First-principles data

Q: What does HSE give for Na2AuGaF6 (space group C2/m, no. 12) (remark: doubtful)?
A: The m_h* (harmonic average over directions) is 5.859 mₑ.

Task: estimate the r2SCAN+D3(BJ) result for ZrS2 (space group P63mc, no. 186) ((0001) plane strained biaxially by +1%, remaining dimensions unchanged).
Answer: m_h* (harmonic average over directions) 0.877 mₑ, elastic strain energy 2.254 meV/atom and mean in-plane stress (negative in compression) 1.644 GPa

Q: What does GGA-PBEsol give for AgIn2F7 (space group R-3m, no. 166) (remark: doubtful)?
A: The m_h* (harmonic average over directions) is 5.040 mₑ.

Q: What does SCAN+rVV10 give for Mg8SSe7 (space group P3m1, no. 156) (-1.5% isotropic strain within the (0001) plane)?
A: The m_h* (harmonic average over directions) is 0.807 mₑ.

Task: estimate the r²SCAN result for HgMg4S5 (space group I-4).
Answer: m_h* (harmonic average over directions) 0.720 mₑ

Task: estimate the GGA-PBEsol result for ZnPbSn2O6 (space group R3).
Answer: m_h* (harmonic average over directions) 1.740 mₑ

Task: estimate the AM05 result for KAuCdTe2 (space group P2/c, no. 13).
Answer: m_h* (harmonic average over directions) 0.594 mₑ

Q: What does vdW-DF2 give for C10H10I2CdN6O2 (space group P-1, no. 2)?
A: The m_h* (harmonic average over directions) is 0.871 mₑ.